Calculated properties

Calculations on CrMnCo4 (space group C2/m) with r²SCAN yield a Cr 3d partial density of states at the Fermi level per eV per Cr atom of 0.48, a Mn 3d partial density of states at the Fermi level per eV per Mn atom of 0.30 and a Co 3d partial density of states at the Fermi level per eV per Co atom of 0.54.